monoclinic Sr2ZnPAs (100) (space group P21/m), 14.1 Å film
functional: HISS
calculated direct band gap: 1.349 eV

monoclinic Al6AsSb5 (100) (space group C2), 19.3 Å film
functional: PBEsol+D3
calculated direct band gap: 0.571 eV